Simulation summary

the gas-phase dissociative ionization e⁻ + SF4Cl → SF3Cl⁺ (as loosely held pieces) + F + 2 e⁻
functional: B2GP-PLYP-D3(BJ)//ωB97X-D3(BJ)
remark: not checked against measurements
thermochemical threshold energy at 0 K: 12.11 eV